* NaFeSn2O6 (space group C2/c, No. 15), under biaxial strain of +0.8% in the (001) plane: DFT-PBEsol (remark: not the ground state) mean atomic volume 14.0 Å³/atom
* InAgO (space group C2/c): DFT-PBEsol mean atomic volume 18.9 Å³/atom